Calculated properties

Task: estimate the rev-vdW-DF2 result for Al(N(CH3)2)Cl adsorbed on Al-terminated γ-TiAl(110).
Answer: nearest surface Ti distance from adsorbate Al 2.62 Å, shortest Al_ads–Al_surf distance 2.74 Å, nearest surface Al distance from adsorbate N 2.02 Å, r(Al–N) within the adsorbate 1.97 Å, r(C–N) within the adsorbate 1.48 Å and r(Al–Cl) within the adsorbate 2.17 Å

Task: estimate the rev-vdW-DF2 result for AlH(ads) on Al₃Ti(110) with Al termination.
Answer: nearest surface Ti distance from adsorbate Al 2.56 Å, shortest Al_ads–Al_surf distance 2.90 Å and r(Al–H) within the adsorbate 1.60 Å